HSE predicts that the neutral Cl<sub>i</sub> defect in Fr<sub>2</sub>MoOCl<sub>5</sub> (I4mm) (supercell of 36 atoms) (remark: doubtful) has a cell spin magnetic moment of 5 Bohr magnetons.